Simulation summary

Q: What does rev-vdW-DF2//r²SCAN+rVV10 give for the reaction AlMe2* → AlMe* + Me* (further dissociation; following AlMe3 → AlMe2* + Me*; the grafted Al is bonded to three Co of the surface) on adsorbate-free Co(0001) (cell cross-section 0.84 nm² parallel to the surface) (remark: not checked against measurements)?
A: The reaction energy is -0.45 eV and the reaction energy (to the product, at the best site found) is -0.46 eV.

Q: What does RPBE//rev-vdW-DF2 give for the reaction CH3CCHC(CH2)O* → CH2CCHC(CH2)O* + H* on Al/Cu-terminated η2-CuAl(001) (axes b < c < a) (remark: not checked against measurements)?
A: The reaction energy (each species adsorbed separately) is 0.69 eV.

Q: What does r²SCAN on r²SCAN+rVV10 geometries give for the reaction Si-O + H2O → Si-OH + H-O of one molecule with one Si-O bond in vitreous TiSi2O6 (attack on Si with 4 O ligands, at one bond of length 1.61 Å selected for a low TS, leaving O attached to 1 Si and 2 Ti at 111° and 138° relative to the bond) (remark: the same calculation in r2SCAN+rVV10 missed its lab check on reaction energies; a learned potential made the glass; other bonds change too; the search is unsure in glasses with a metal; the attacked bond doesn't fully break; counted from a lower form of the glass)?
A: The reaction energy (from the free gas and the empty glass, negative if favourable) is -0.27 eV.

Task: estimate the optB88-vdW//rev-vdW-DF2 result for the reaction Ti(NH2)Cp2* → TiCp2* + NH2* on N/Ti-terminated TiN(100) (remark: this method puts whole depositions too far uphill).
Answer: reaction energy (each species adsorbed separately) 1.35 eV

Task: estimate the r²SCAN+rVV10 result for the reaction P=O + H2 → P(H)-OH of one molecule with one P=O bond in Si32P4O74 model of phosphosilicate glass with one phosphorus atom per eight silicon atoms (at one representative 1.45 Å bond, attacked P with P–O bond lengths of 1.45, 1.55, 1.58 and 1.58 Å, double-bonded O bound to 1 P) (remark: this method missed its lab check on reaction energies; the glass is a bond-switching model).
Answer: reaction energy (from the free gas and the empty glass, negative if favourable) 0.68 eV

Q: What does r²SCAN+rVV10//rev-vdW-DF2 give for the reaction Al(acac)Cl* → Al(acac)* + Cl* on Al-terminated NiAl(100) (acac: acetylacetonate) (remark: this method puts whole depositions too far uphill)?
A: The reaction energy (each species adsorbed separately) is 0.58 eV.

Q: What does r²SCAN+rVV10 give for the reaction Ge-Se + HCl → Ge-Cl + H-Se of one molecule with one Ge-Se bond in vitreous GeSe (representative scissile bond of 2.4 Å, attacked Ge center 4-fold coordinated by Se, departing Se 2-fold by Ge with a bond angle of 98°) (remark: this method missed its lab check on reaction energies; a learned potential made the glass)?
A: The reaction energy (from the free gas and the empty glass, negative if favourable) is 0.81 eV.

Task: estimate the rev-vdW-DF2//r²SCAN+rVV10 result for the ligand transfer O* + MoF6 → O-MoF5* + F*, which hands F to a top Al atom (originally bonded to 3 O) on bare a-Al2O3 (simulation cell with a 1.11 nm² cross-section parallel to the surface) (remark: not checked against measurements; a halogen has also taken the site of a surface O; one patch of a glass that a learned potential made).
Answer: reaction energy (from the separated reactants to the product, at the best site found) -2.38 eV

Q: What does RPBE//rev-vdW-DF2 give for the conversion of Rh(acac)3 adsorbed on Rh(100) to surface-bound Rh(CH3C(O)CHC(CH2)O)(acac)2 plus one hydrogen adatom (acac: acetylacetonate) (remark: this method puts whole depositions too far uphill)?
A: The reaction energy (each species adsorbed separately) is -0.57 eV.

Q: What does r²SCAN+rVV10//rev-vdW-DF2 give for SiH2F2(ads) → SiHF2(ads) + H(ads) on Si-terminated Mo5Si3(110) (remark: not checked against measurements)?
A: The reaction energy (each species adsorbed separately) is -0.66 eV.

Task: estimate the PBE0-D3(BJ) on r²SCAN+rVV10 geometries result for the reaction Ge-Se + NH3 → Ge-NH2 + H-Se of one molecule with one Ge-Se bond in amorphous GeSe2 (at one 2.38 Å bond picked as typical, with the attacked Ge bonded to 4 Se, and the leaving Se to 2 Ge at an angle of 80° to the bond) (remark: the same calculation in r2SCAN+rVV10 missed its lab check on reaction energies; a learned potential made the glass).
Answer: reaction energy (from the free gas and the empty glass, negative if favourable) 0.76 eV

Q: What does r²SCAN+rVV10//rev-vdW-DF2 give for the reaction Cu(P(CH3)3)(Cp)* → Cu(cyclo[CCHCHCHCH])(P(CH3)3)* + H* on Al/Cu-terminated θ-CuAl2(101) (remark: this method puts whole depositions too far uphill; a bond is so stretched that an adsorbate may be little more than its pieces)?
A: The reaction energy (each species adsorbed separately) is -0.27 eV.

Task: estimate the RPBE//rev-vdW-DF2 result for SiH3Cl(ads) → SiH3(ads) + Cl(ads) on Si-terminated tetragonal WSi2(112), N(CH3)2-precovered at 4.0 nm⁻² (1.24 nm² of surface per periodic cell) (remark: not checked against measurements).
Answer: reaction energy (each species adsorbed separately) -0.04 eV

Q: What does r²SCAN+rVV10//rev-vdW-DF2 give for the surface step AlCl* + H* → Al* + HCl* on the Al/Ru-terminated RuAl(110) surface (remark: this method puts whole depositions too far uphill; the slab's lower magnetic state isn't used)?
A: The reaction energy (each species adsorbed separately) is 2.21 eV.

Task: estimate the r²SCAN+rVV10 result for the etch step (*O)SiF3 + HF(g) + NH3(g) → *OH + NH3(g) + SiF4(g) (HF breaking the last Si-O back bond, with NH3 as the proton's relay; once the site has reacted with 2 HF) on amorphous SiO2 with 4.1 F per nm² (at the Si that starts bonded to F at 1.56, F at 1.57, F at 1.57 and O at 1.60 Å, whose 1.60 Å bond breaks, 1.45 nm² cell) (remark: not checked against measurements; one patch of a glass that a learned potential made; one site of one small amorphous model; the surface is metastable, as it has a lower form).
Answer: reaction energy (from the separated reactants to the separated products) -0.03 eV, reaction energy (from the separated reactants to the adsorbed products, before desorption) -0.94 eV and desorption energy of both gaseous products 0.91 eV

Task: estimate the optB88-vdW//rev-vdW-DF2 result for *AlH3Cl + *NiCl → *AlH2Cl + *NiHCl on Al-terminated Ni2Al3(10-11) (remark: this method puts whole depositions too far uphill).
Answer: reaction energy (each species adsorbed separately) -0.10 eV

Task: estimate the RPBE//rev-vdW-DF2 result for SiH2I2(ads) → SiH2I(ads) + I(ads) on Si-terminated tetragonal MoSi2(112), C6H6-precovered at 1.8 nm⁻² (1.65 nm² of surface per periodic cell) (remark: not checked against measurements; an adsorbed state may be short-lived).
Answer: reaction energy (each species adsorbed separately) -1.02 eV

Task: estimate the rev-vdW-DF2 result for the elementary step CHCHCHCHCHO* + O* → CHCHCHCHCO* + OH* on Pt(111) (remark: not checked against measurements).
Answer: reaction energy (each species adsorbed separately) -0.50 eV

Q: What does r²SCAN+rVV10 give for the reaction Ta-N + H2S → Ta-SH + H-N of one molecule with one Ta-N bond in vitreous Ta3N5 (lowest value found among bonds of this type) (remark: this method missed its lab check on reaction energies; a learned potential made the glass; the search is unsure in glasses with a metal; the attacked bond doesn't fully break)?
A: The reaction energy (from the free gas and the empty glass, negative if favourable) is -0.40 eV.

Q: What does r²SCAN+rVV10 give for the reaction N-H* + SiMe2Cl2 → N-SiMe2Cl* + HCl (first ligand exchange) on β-Si3N4(0001) with respective NH2 and NH surface densities of 6.0 and 6.0 nm⁻² (calculated in a cell of 1.50 square nanometers) (remark: not checked against measurements; other bonds change too)?
A: The reaction energy (from the separated reactants to the separated products) is 0.06 eV, the reaction energy (from the separated reactants to the adsorbed products, before desorption) is -1.02 eV and the desorption energy of the gaseous product is 1.08 eV.

Task: estimate the r²SCAN+rVV10//rev-vdW-DF2 result for the elementary step WF6* + H* → WF5* + HF* on W(110) (remark: this method puts whole depositions too far uphill; an adsorbed state has a lower form, perhaps behind a barrier).
Answer: reaction energy (each species adsorbed separately) -0.33 eV

Q: What does optB88-vdW//rev-vdW-DF2 give for the reaction AlH(CH3)2* → AlH(CH3)* + CH3* on Al/Sc-terminated Al3Sc(111) precovered with 2.5 acac per nm² (2.03 nm² cell, acac: acetylacetonate) (remark: this method puts whole depositions too far uphill)?
A: The reaction energy (each species adsorbed separately) is -0.55 eV.

Q: What does rev-vdW-DF2 give for the reaction HfH(cyclo[CCHCHCHCH])Cp(NH)Cl* → HfH(cyclo[CCHCHCHCH])CpCl* + NH* on Hf/N-terminated HfN(100) (remark: this method puts whole depositions too far uphill)?
A: The reaction energy (each species adsorbed separately) is 1.38 eV.

Q: What does HSE06-D3(BJ)//r²SCAN+rVV10 give for the reaction CH3* + H* → CH4(g) (recombinative desorption) at two bonded surface atoms (Ga-CH3 and N-H) on otherwise clean GaAs(110) (1.35 nm² cell) (remark: not checked against measurements)?
A: The reaction energy (to the separated products) is 0.99 eV, the reaction energy (to the adsorbed products, before desorption) is 0.76 eV and the desorption energy of the gaseous product is 0.23 eV.